DFT results

formula & symmetry & theory & DOS near E_F (about ±0.4 eV) [states/eV per atom] \\
\hline
hexagonal tungsten molybdenum nitride (W5MoN6) & P-62m & PBEsol+SOC & 0.540 \\